Calculated properties

When a-InGeTe (atomic ratio In:Ge:Te = 5:23:72) is calculated with r2SCAN+rVV10 (remark: a learned potential made the glass; its conductivities tend to be high), the Cahill-Pohl minimum thermal conductivity at 300 K is 0.23 W/(m K), the Cahill-Pohl minimum thermal conductivity at high temperature is 0.24 W/(m K), the longitudinal speed of sound is 2.19 km/s and the transverse speed of sound is 1.18 km/s.
We ran r2SCAN+rVV10 on amorphous Si55Y36Ca9 oxynitride with 53% N (remark: a learned potential made the glass) and found that its Cahill-Pohl minimum thermal conductivity at 300 K is 1.2 W/(m K), its Cahill-Pohl minimum thermal conductivity at high temperature is 1.4 W/(m K), its longitudinal speed of sound is 6.68 km/s and its transverse speed of sound is 3.62 km/s.
We ran r2SCAN+rVV10 on a-Hf–La–Al–Ti–O (19.1 at.% Hf, 8.5 at.% La, 3.9 at.% Al, 3.9 at.% Ti and 64.6 at.% O) (remark: a learned potential made the glass) and found that its Cahill-Pohl minimum thermal conductivity at 300 K is 0.87 W/(m K), its Cahill-Pohl minimum thermal conductivity at high temperature is 0.96 W/(m K), its longitudinal speed of sound is 4.79 km/s and its transverse speed of sound is 2.40 km/s.
When a-Hf–Zr–Ta–Si–O (18.5 at.% Hf, 7.5 at.% Zr, 4.9 at.% Ta, 1.6 at.% Si and 67.5 at.% O) is calculated with r2SCAN+rVV10 (remark: a learned potential made the glass), the Cahill-Pohl minimum thermal conductivity at 300 K is 0.93 W/(m K), the Cahill-Pohl minimum thermal conductivity at high temperature is 1.0 W/(m K), the longitudinal speed of sound is 4.87 km/s and the transverse speed of sound is 2.53 km/s.
We ran r2SCAN+rVV10 on a-Al–Si–Ba–O (15.3 at.% Al, 13.8 at.% Si, 10.2 at.% Ba and 60.7 at.% O) (remark: a learned potential made the glass) and found that its Cahill-Pohl minimum thermal conductivity at 300 K is 0.85 W/(m K), its Cahill-Pohl minimum thermal conductivity at high temperature is 0.94 W/(m K), its longitudinal speed of sound is 4.88 km/s and its transverse speed of sound is 2.68 km/s.
We ran r2SCAN+rVV10 on a-Ta–Si–O (25.6 at.% Ta, 3.5 at.% Si and 70.9 at.% O) (remark: a learned potential made the glass) and found that its Cahill-Pohl minimum thermal conductivity at 300 K is 0.74 W/(m K), its Cahill-Pohl minimum thermal conductivity at high temperature is 0.79 W/(m K), its longitudinal speed of sound is 3.92 km/s and its transverse speed of sound is 2.23 km/s.
When a-InGeSe (atomic ratio In:Ge:Se = 5:8:87) is calculated with r2SCAN+rVV10 (remark: a learned potential made the glass; its conductivities tend to be high), the Cahill-Pohl minimum thermal conductivity at 300 K is 0.25 W/(m K), the Cahill-Pohl minimum thermal conductivity at high temperature is 0.25 W/(m K), the longitudinal speed of sound is 2.10 km/s and the transverse speed of sound is 1.13 km/s.
We ran r2SCAN+rVV10 on a-Si–Zr–La–O–N (26.5 at.% Si, 7.6 at.% Zr, 6 at.% La, 24.5 at.% O and 35.3 at.% N) (remark: a learned potential made the glass) and found that its Cahill-Pohl minimum thermal conductivity at 300 K is 1.1 W/(m K), its Cahill-Pohl minimum thermal conductivity at high temperature is 1.4 W/(m K), its longitudinal speed of sound is 6.53 km/s and its transverse speed of sound is 3.53 km/s.
When a-Hf–Al–Zr–Ti–O (15.7 at.% Hf, 9.1 at.% Al, 7.7 at.% Zr, 2.4 at.% Ti and 65.2 at.% O) is calculated with r2SCAN+rVV10 (remark: a learned potential made the glass), the Cahill-Pohl minimum thermal conductivity at 300 K is 1.0 W/(m K), the Cahill-Pohl minimum thermal conductivity at high temperature is 1.2 W/(m K), the longitudinal speed of sound is 5.35 km/s and the transverse speed of sound is 2.78 km/s.
We ran r2SCAN+rVV10 on a-GeTeSe (atomic ratio Ge:Te:Se = 8:78:14) (remark: a learned potential made the glass; its conductivities tend to be high) and found that its Cahill-Pohl minimum thermal conductivity at 300 K is 0.24 W/(m K), its Cahill-Pohl minimum thermal conductivity at high temperature is 0.24 W/(m K), its longitudinal speed of sound is 2.21 km/s and its transverse speed of sound is 1.20 km/s.
When a-AsSe (atomic ratio As:Se = 39:61) is calculated with r2SCAN+rVV10 (remark: a learned potential made the glass; its conductivities tend to be high), the Cahill-Pohl minimum thermal conductivity at 300 K is 0.26 W/(m K), the Cahill-Pohl minimum thermal conductivity at high temperature is 0.26 W/(m K), the longitudinal speed of sound is 2.16 km/s and the transverse speed of sound is 1.14 km/s.
We ran r2SCAN+rVV10 on a-GeAsTe (atomic ratio Ge:As:Te = 32:24:44) (remark: a learned potential made the glass; its conductivities tend to be high) and found that its Cahill-Pohl minimum thermal conductivity at 300 K is 0.30 W/(m K), its Cahill-Pohl minimum thermal conductivity at high temperature is 0.31 W/(m K), its longitudinal speed of sound is 2.55 km/s and its transverse speed of sound is 1.41 km/s.
When a-Al–Lu–Si–O (21.9 at.% Al, 12.9 at.% Lu, 4.3 at.% Si and 60.9 at.% O) is calculated with r2SCAN+rVV10 (remark: a learned potential made the glass), the Cahill-Pohl minimum thermal conductivity at 300 K is 1.0 W/(m K), the Cahill-Pohl minimum thermal conductivity at high temperature is 1.2 W/(m K), the longitudinal speed of sound is 5.45 km/s and the transverse speed of sound is 2.99 km/s.
We ran r2SCAN+rVV10 on a-In–Ge–Sn–O (22.2 at.% In, 9.6 at.% Ge, 5.2 at.% Sn and 63 at.% O) (remark: a learned potential made the glass) and found that its Cahill-Pohl minimum thermal conductivity at 300 K is 0.92 W/(m K), its Cahill-Pohl minimum thermal conductivity at high temperature is 1.0 W/(m K), its longitudinal speed of sound is 5.12 km/s and its transverse speed of sound is 2.54 km/s.
We ran r2SCAN+rVV10 on a-SiSe (atomic ratio Si:Se = 9:91) (remark: a learned potential made the glass; its conductivities tend to be high) and found that its Cahill-Pohl minimum thermal conductivity at 300 K is 0.23 W/(m K), its Cahill-Pohl minimum thermal conductivity at high temperature is 0.24 W/(m K), its longitudinal speed of sound is 2.04 km/s and its transverse speed of sound is 1.08 km/s.
When a-Mg–Al–Hf–O (14.6 at.% Mg, 14.2 at.% Al, 11.8 at.% Hf and 59.4 at.% O) is calculated with r2SCAN+rVV10 (remark: a learned potential made the glass), the Cahill-Pohl minimum thermal conductivity at 300 K is 1.1 W/(m K), the Cahill-Pohl minimum thermal conductivity at high temperature is 1.4 W/(m K), the longitudinal speed of sound is 5.95 km/s and the transverse speed of sound is 3.22 km/s.